Calculations on trigonal Ta3CrGa2C2 (#156) with r²SCAN yield a DOS at E_F with SOC of 0.36 per eV per atom.